La-Ag-Sn compound La<sub>5</sub>Ag<sub>2</sub>Sn [I4/mcm], neutral La vacancy (V<sub>La</sub>) (14-fold site), 32-atom supercell / mBEEF / density of states within about 0.4 eV of the Fermi level 1.220 states/eV per atom